First-principles data

| Crystal | Symmetry | System | Theory | Remark | Result |
|---|---|---|---|---|---|
| a-In-Ga-O (cation ratio In:Ga = 3:1) | - | O atom (neighbours Ga at 1.98 Å (which has 4 O), Ga at 2.08 Å (5 O), In at 2.24 Å (5 O), In at 2.29 Å (5 O); 2.19 Å from the defect) at an O vacancy (charge +2; the missing O was bonded to 2 In and 1 Ga; nearest metals In at 2.3 Å, Ga at 2.3 Å, In at 2.4 Å, Ga at 3.2 Å and In at 3.4 Å) | LAK on r2SCAN geometries | such values missed their lab check; a learned potential made the glass; includes a lasting rearrangement of the glass | ¹⁷O quadrupole coupling C_Q (eQV_zz/h) -2.52 MHz; asymmetry parameter η of the electric field gradient tensor 0.65 |
| C diffusion along the coincidence interface of Mo(110) with bcc Ta(110) | - | 9:8 lattice match, 19.5° rotation, strains of 1.1% and 1.1% in Ta | DFT (r2SCAN) | this method missed its lab check; an idealized interface; metastable, as the host can rebuild around the defect; the defect probably lies lower away from the interface; an atom of the conductor has entered the other material | E_seg relative to the most stable bulk Mo site (negative = bound) -1.41 eV |
| gallium(III) arsenide | F-43m, cubic | interstitial Li at the As core of the Lomer edge dislocation, Burgers vector 1/2⟨110⟩, line along ⟨110⟩, glide plane (001), core structure: 5/7 ring, one defect per 16.0 Å of line | DFT (r2SCAN) | the crystal between the cell's cores is strongly sheared | nearest-neighbor distance of Li in bulk, q = +1 2.50 Å; q_Löwdin(Li), bulk, defect charge +1 0.76 e |
| near-interfacial oxygen vacancy in the Al2SiO5/GaN(0001) system | - | 1.5 Å into a-Al2SiO5, interface 2 = N-face (000-1) GaN in contact with Al2SiO5, site bonded to 2 Al + 1 Si | hybrid DFT (HSE06) | one site in one model; this method missed its lab check | Fermi contact coupling of 29Si at the atom carrying the most spin, charge state +1 -370.2 MHz |
| Ga2O3 in the amorphous phase | - | Ga atom (bonded to 4 O; 3.34 Å from the defect) at an O vacancy (charge +2; the missing O was bonded to 3 Ga; nearest metals Ga at 1.7 Å, Ga at 2.0 Å, Ga at 2.8 Å, Ga at 3.3 Å and Ga at 3.3 Å) | LAK on r2SCAN geometries | such values missed their lab check; a learned potential made the glass; includes a lasting rearrangement of the glass; the sign means little, as η is near 1 | quadrupole interaction constant C_Q of the ⁷¹Ga nucleus 19.9 MHz |
| Hf0.5Zr0.5O2 (polar orthorhombic Pca2₁) doped with Gd on 12.5% of the cation sublattice and charge-balanced by vacancies on 3.12% of O sites | - | epitaxially strained to the (111) plane of the polar phase at -2% biaxial strain, in its own lowest-energy orientation, single Hf14Zr14Gd4O62 SQS | r2SCAN+rVV10 | - | mean net Bader charge of Gd 2.20 e; mean net Bader charge of Hf 2.72 e; mean net Bader charge of Zr 2.68 e; mean net Bader charge of O -1.36 e |
| clean (111) surface of silicon in its 2×2 adatom reconstruction | - | reaction SbCl3(g) → SbCl2* + Cl* (dissociative adsorption; SbCl2 goes to the Si rest atom and Cl to the Si adatom) at an adatom and the nearest rest atom (bare Si and bare Si), 1.54 nm² supercell | HSE06-D3(BJ)//r2SCAN+rVV10 | not checked against measurements | precursor-state adsorption energy before reaction (negative = bound) -1.03 eV; E(product, best site found) − E(separated reactants) -3.10 eV |
| interstitial O near the interface of SiO2 on the polar faces of Al0.25Ga0.75N | - | 0.3 Å into the amorphous SiO2 from interface 2, the N face, (000-1), of Al0.25Ga0.75N against SiO2, bonded to 1 Ga + 1 O + 1 Si at charge +2, bonded to 1 Ga + 1 Si at charge -2 | hybrid DFT (HSE06) | one site in one model; shallow levels aren't counted; the defect moves or rebonds away from this site; its depth differs with its charge | stable charge state at the VBM of Al0.25Ga0.75N 1 e; lowest-energy charge state with the Fermi level at the Al0.25Ga0.75N CBM -2 e |
| reaction H2* → 2 H* on Si-terminated MnP-type RhSi(011) (axes b < a < c) precovered with 15.2 H per nm² | - | supercell area of 1.58 nm² | harmonic transition-state theory on r2SCAN+rVV10//rev-vdW-DF2 | the same calculation in rev-vdW-DF2 missed its lab check on clean surfaces' barriers | log10(kf/s⁻¹) at 200 °C 8.3; log10(kf/s⁻¹) at 300 °C 8.6; log10(kf/s⁻¹) at 400 °C 8.8; log10(k_rev/s⁻¹) at 300 °C, per site at unit coverages 12.4 |
| O vacancy with 2 N in place of 2 O beside it near the interface of amorphous Al2O3 on ZnO(11-20) | - | d_int = 0.5 Å (in a-Al2O3, from interface #1) | hybrid DFT (HSE06) | one site in one model; a lower structure may be missing; not checked against measurements | ΔE of passivation with N2 and O2 molecular references at EF = E_midgap(ZnO), negative = exothermic 8.92 eV |
| anatase titania | - | Y-on-Ti substitution, charge 0, spin 1/2, about C2v symmetry, nucleus: Ti with 6 O at 1.82 to 2.14 Å, 2.14 Å from the atom with the most spin, mean of 2 alike | hybrid DFT (HSE06) | a lower, rearranged state exists | ⁴⁷Ti principal hyperfine coupling constant (smallest in magnitude) 2.47 MHz; principal value of A(⁴⁷Ti) with the second-largest magnitude 2.81 MHz; ⁴⁷Ti principal hyperfine coupling constant (largest in magnitude) 3.00 MHz; core-polarization contribution to the ⁴⁷Ti isotropic hyperfine coupling -0.94 MHz |
| (10-10) surface of β-Si3N4 bearing 4.5 NH2 and 4.5 NH per square nanometer | - | band of the symmetric N-C stretch of CH3 bonded to N (3 modes per cell) at the reacting site after the step N-H* + Hf(NMe2)4 → N-Hf(NMe2)3* + HNMe2, 1.3 nm² surface cell | DFT (PBEsol) | the product may have lower forms | average length of the stretching bonds 1.442 Å |
| amorphous In-Zn oxide (In:Zn = 1:5) | - | O atom (neighbours Zn at 1.89 Å (which has 3 O), Zn at 1.98 Å (4 O), Zn at 2.13 Å (4 O), Zn at 2.15 Å (4 O); 1.61 Å from the defect) at an O vacancy (charge +2; the missing O was bonded to 4 Zn; nearest metals Zn at 1.9 Å, Zn at 1.9 Å, Zn at 2.1 Å, Zn at 2.3 Å and Zn at 3.4 Å) | LAK on r2SCAN geometries | such values missed their lab check; a learned potential made the glass; includes a lasting rearrangement of the glass | ¹⁷O quadrupole coupling C_Q (eQV_zz/h) -2.54 MHz; asymmetry parameter η of the electric field gradient tensor 0.18 |
| a free-standing (111) film of 6 cation layers cut from polar orthorhombic (Pca21) ZrO2 | - | polar axis c, with 1 × (OH⁻ added on the positive face and H⁺ added on the negative face), doped with 2 Gd for Zr and 1 O vacancy per 46 Å² cell, dopants in the outermost cation layer at the polarization's positive face | r2SCAN on r2SCAN+rVV10 geometries | the same calculation in r2SCAN+rVV10 missed its lab check; includes a lasting rearrangement of the host; the doped film is only metastable with the dopants in the middle | E_seg relative to the slab center (negative favors segregation) -1.034 eV per Gd |
| Ta4N3 | I4/mmm, tetragonal | Zn interstitial defect, rock-salt (B1) derivative with ordered vacancies | PBEsol on r2SCAN geometries | not checked against measurements | solution energy of Zn relative to bulk Zn 4.14 eV |
| gaseous GaBr3(NCMe) | - | name: (acetonitrile)tribromogallium | CCSD(T)//ωB97X-D3(BJ) | not checked against measurements | vertical ionisation energy (VIE) 9.89 eV; adiabatic IP 9.26 eV; EA (adiabatic, anion made up of loosely associated fragments) 1.62 eV; negative-ion vertical detachment energy (ion made up of loosely held fragments) 3.59 eV |
| hydrogen-passivated Si0.5Ge0.5(100)-2×1 surface (one H on each dimer atom) | - | Si atom (in Cl5Si2; bonded to 3 Cl and Si) of the adsorbed product of the step Si-H* + Si2Cl6 → Si-Si(SiCl3)Cl2* + HCl (SiCl3 = trichlorosilyl), adsorbed at an areal density of 0.82/nm² | HSE06 ΔSCF on r2SCAN+rVV10 geometries | its lab check passed, but had no case like this; one random arrangement of the alloy; the product may have lower forms | Si 2p3/2 core-level binding energy (CLBE, from the surface's pre-adsorption vacuum level, aligned to one measured peak) 107.53 eV; silicon 2p3/2 core-electron binding energy shift (ΔCEBE) from the same level in the substrate 3.53 eV |
| amorphous In-Ga-Zn oxide (In:Ga:Zn = 1:1:4) | - | Zn atom (bonded to 4 O at 1.95 to 2.05 Å) (the 2nd highest in coupling of 3 such), defect-free, quenched sample 5 | DFT (r2SCAN) | such values missed their lab check; a learned potential made the glass; the sign means little, as η is near 1 | ⁶⁷Zn quadrupolar coupling constant C_Q 14.2 MHz; asymmetry parameter η of the electric field gradient tensor 0.92 |
| ScAl | Pm-3m, cubic | dissolved Re, element-rich limits at μi = μi(pure element) or where a vacancy formation energy reaches zero, other compounds neglected | RPBE on r2SCAN geometries | the same calculation in r2SCAN missed its lab check; this route is in doubt | equilibrium activation energy for diffusion by the Sc vacancy mechanism, relative to its most stable site (Sc-rich limit) 4.71 eV; Al-rich equilibrium activation enthalpy of diffusion via V_Sc, with its most stable site as the zero of energy 2.11 eV |
| α-cristobalite SiO2(101) surface with 4.9 single silanol groups per nm² | - | C atom (in a molecule with no bond to the surface; bonded to 2 H, O and C; one of 3 alike) of intact adsorbed B(OEt)3, adsorbed at an areal density of 0.61/nm² | r2SCAN ΔSCF on r2SCAN+rVV10 geometries | not checked against measurements | core-level C 1s binding-energy shift (relative to C bonded to 2 H, O and C in gaseous B(OEt)3) 0.44 eV; initial-state part of the C 1s shift (relative to C bonded to 2 H, O and C in gaseous B(OEt)3) 1.14 eV; final-state (screening) part of the C 1s shift (relative to C bonded to 2 H, O and C in gaseous B(OEt)3) -0.70 eV |
| C dangling bond (backed by three Si, a C adatom over a second-layer C) with P in place of the C near the interface of SiO2 on the polar faces of 4H-SiC | - | d = 0.4 Å into a-SiO2 from interface 1, 4H-SiC(0001) Si face / a-SiO2 | TASK | one site in one model; shallow levels aren't counted | stable charge state q at EF = EV (4H-SiC) 2 e; q(EF = EC), 4H-SiC 0.00 e |
| 4H-silicon carbide | P63mc, hexagonal | B-vacancy pair (B(C)–v(C)), on two quasi-cubic C lattice sites, total spin moment 1 μB in the 0 charge state and 0 μB in the -1 charge state | r2SCAN + one-dimensional multiphonon theory with HSE06 coupling | from an extrapolated curve; other routes probably dominate; such values missed their lab check badly, and real capture can be far faster | hole-capture cross section of the -1 charge state at room temperature, direct multiphonon process 8.9e-18 cm² |
| a free-standing (101) film of 5 cation layers cut from tetragonal (P42/nmc) Hf0.5Zr0.5O2 | - | indexed on a 3.6 × 3.6 × 5.2 Å cell, Hf and Zr in alternate planes, with 4 × (O added as a peroxide) on each face per 45 Å² cell | r2SCAN+rVV10 | not checked against measurements; it may have no barrier to the lower form; only metastable; the k-mesh can miss a band edge | electron affinity (EA) from the bulk conduction band minimum, higher-vacuum-level face 3.14 eV |
| niobium trialuminide | I4/mmm, tetragonal | N trapped at a vacancy of Al, most stable of the nonequivalent Al vacancy sites | DFT (r2SCAN) | not checked against measurements | log10 of the vacancy concentration per host atom required to trap 50% of the N at 100 °C -19.3; log10 of the vacancy concentration per host atom required to trap 50% of the N at 400 °C -11.1; log10 of the vacancy concentration per host atom required to trap 50% of the N at 800 °C -7.3 |
| CH2C(CH2)NCCH2 adsorbed on Co/Si-terminated CoSi2(110) | - | - | rev-vdW-DF2 | - | net QTAIM charge on the adsorbate -1.97 e; adsorption-induced work function shift Δφ for a surface area of 1.21 nm² per adsorbate -0.61 eV; top harmonic vibrational frequency of the adsorbed species 3130 1/cm |
| a-In-Ga-O (cation ratio In:Ga = 1:2) | - | O atom (bonded to 1 In and 2 Ga; 3.98 Å from the defect) at an O vacancy with two H 3.5 and 4.1 Å away (charge 0; as two H on metals; the missing O was bonded to 1 In and 2 Ga; the metals nearest to the vacant site are Ga at 2.0 Å, In at 2.0 Å, Ga at 2.3 Å, In at 3.0 Å and In at 3.5 Å) | LAK on r2SCAN geometries | such values missed their lab check; a learned potential made the glass | ¹⁷O quadrupole coupling C_Q (eQV_zz/h) 3.45 MHz |
| near-interfacial oxygen vacancy in the SiO2/Ge(001) system | - | 0.5 Å into the amorphous SiO2 from interface 1, total charge 0, reaction: Si-Ge + H2 → Si-H + H-Ge | r2SCAN+rVV10 | one path at one site in one model; an end point may not be fully relaxed; may include a change elsewhere in the stack; more than one step, with one saddle converged; not checked against measurements | energy of the transition state with respect to the neutral site plus free H2 1.79 eV |
| hexagonal lanthana | P-3m1, trigonal | C-on-O substitution, net magnetization 1 μB (q = +1), 2 μB (q = 0), metastable geometry for q = +1 | hybrid DFT (HSE06) | one charge is never the lowest (negative U); a lower electronic state was found; such values missed their lab check | relaxation energy in charge state +1, from the equilibrium geometry of charge state 0 0.75 eV; SHR in charge state +1, from the geometry of charge state 0 24; effective phonon energy at charge +1, +1/0 configuration coordinate 23 meV; relaxation energy in charge state 0, from the equilibrium geometry of charge state +1 0.78 eV; SHR in charge state 0, from the geometry of charge state +1 25; effective phonon energy at charge 0, +1/0 configuration coordinate 24 meV |
| Y-W co-doped m-HfO2 (P21/c), 6.25 cat% Y and 3.12 cat% W | - | fully relaxed, single Hf29Y2WO64 SQS | DFT (r2SCAN) | not checked against measurements | pseudocubic lattice parameter, shortest axis 5.128 Å; intermediate pseudo-cubic cell parameter 5.193 Å; length of the longest pseudocubic cell edge 5.309 Å |
| amorphous 5:1:6 indium-gallium-zinc oxide | - | Zn atom (bonded to 4 O; 3.80 Å from the defect) at an O vacancy holding one H (charge -1; as H on metal; the missing O was bonded to 4 In; nearest metals In at 1.5 Å, In at 2.1 Å, In at 2.2 Å, In at 2.5 Å and Zn at 3.7 Å) | DFT (r2SCAN) | not checked against measurements; a learned potential made the glass; it may ionize in a larger cell; metals trap two of the electrons, and in HSE06 such forms are almost never as stable as charge +1; without the cell's charged background, about 0.2 eV higher per unit of positive charge; with the core hole its sign may differ | Zn 1s XPS binding energy shift (initial-state approximation) referenced to the mean of all Zn sites in the defect-free film 0.02 eV; initial-state zinc 1s core-electron binding energy minus that of the same atom without the defect 0.10 eV |
| the aqueous cleavage of the Si-Si bond of Si(SiH3)(OH)2-SiH3 (a cluster model of silicon) by HF | - | 6 further explicit waters, etchant at 1 mol/L, associative path | PBE0-D3(BJ)/SMD//B3LYP-D4 | this method missed its lab check; in ωB97M-V/SMD it lies below a neighboring minimum, so is no barrier from that side | ΔG(separated reactants → H-transfer TS3) at 25 °C 44.9 kJ/mol |
| Hf in place of one Si atom in the top plane of the Si/Ti-terminated TiSi(210) surface | - | axes b < c < a | rev-vdW-DF2 | - | height of Hf relative to the top atomic plane of the clean surface 0.60 Å; deviation of the hafnium atom from the regular lattice position 0.60 Å; distance from the hafnium atom to its nearest silicon neighbor 2.60 Å; distance from the hafnium atom to its nearest titanium neighbor 2.74 Å; Hf Bader charge -0.11 e; maximum atomic displacement d_max in the host 0.19 Å |